ωB97M-V//ωB97X-D3(BJ) run on gas-phase dissociative ionization e⁻ + Si(CH2SiMe3)Cl3 → SiCl3⁺ + CH2SiMe3 + 2 e⁻ (remark: not checked against measurements) finished: 0 K thermochemical threshold energy = 11.90 eV
ωB97M-V/C-PCM//B3LYP-D4 run on the aqueous oxidation of the Si-Si bond of Si(GeH3)(SiH3)(OH)-SiH3 (a cluster model of SiGe) by peracetic acid, 3 further explicit waters, etchant at 1 mol/L, multistep oxidation (remark: this method missed its lab check) finished: G(product complex) − G(separated reactants) at 25 °C = -504.8 kJ mol⁻¹
optB88-vdW//rev-vdW-DF2 run on SiHN(C(CH₃)(NCH₃))(CH₃)/Ir(111) (remark: the same calculation in rev-vdW-DF2 missed its lab check) finished: formation energy with CH₄(g), NH₃(g), SiH₄(g) and H₂(g) as reference species = 0.88 eV
transition-state theory on r²SCAN+rVV10 (no better than guessing on published processes) run on bare Ru(0001) versus 4H-SiC(0001), with one H on each top Si atom, initial uptake of bis(ethylcyclopentadienyl)ruthenium after the inhibitor aniline (100 Pa; a full layer wherever it stays), precursor pressure at the surface 10 Pa (remark: this method missed its lab check on sticking probabilities; first steps on ideal surfaces, not a film's selectivity; this approach missed its lab check on selectivity; uptake on H-terminated SiC is rough; uptake on Ru(0001) may be too high) finished: log10 of the uptake rate on Ru(0001) over that on H-terminated SiC (150 °C) = 38.4, log10 of the uptake rate on Ru(0001) over that on H-terminated SiC (250 °C) = 31.9, log10 of the uptake rate on Ru(0001) over that on H-terminated SiC (350 °C) = 27.4
ωB97M-V//ωB97X-D3(BJ) run on the gas-phase dissociation SbClBr⁻ → SbCl + Br⁻ (remark: not checked against measurements; a ground state's spin is unsure) finished: energy change on dissociation at 0 K = 1.27 eV
LAK on r²SCAN geometries run on In-Ga-Zn oxide (amorphous, 1:3:2 metal atomic ratio), Ga atom (bonded to 4 O; 3.67 Å from the defect) at interstitial H (charge -1; as a hydroxyl; nearest metals Ga at 2.4 Å, Zn at 2.6 Å, In at 3.0 Å, Ga at 3.1 Å and Zn at 3.3 Å) (remark: such values missed their lab check; a learned potential made the glass; metals trap two of the electrons, and in HSE06 such forms are almost never as stable as charge +1; includes a lasting rearrangement of the glass) finished: ⁷¹Ga quadrupolar coupling constant C_Q = -15.3 MHz
DD-PBE0 on HSE06 geometries run on InGaZnO4 [P2/m], N on O's site next to Sn on Ga's site, Ga and Zn ordered in rows, charge +1, spin 1/2, on the O site with 2 Ga and 2 Zn at a mean 2.03 Å, about C1 symmetry, nucleus: Sn with 4 O at 1.96 to 2.14 Å and 1 N at 2.03 Å, part of the defect, 2.03 Å from the atom with the most spin (remark: the isotropic part lacks core polarization) finished: a_iso(¹¹⁹Sn) = 394 MHz, axial component b of the tin-119 hyperfine tensor (A∥ = A_iso + 2b) = 10.7 MHz
rev-vdW-DF2//r²SCAN+rVV10 run on In(NMe2)3 adsorbed on bare wurtzite ZnO(10-10), 0.54 intact molecules per nm² (remark: not checked against measurements; counts from the monomer, though the vapour can be largely dimers) finished: binding energy to the surface (negative if bound) = -3.86 eV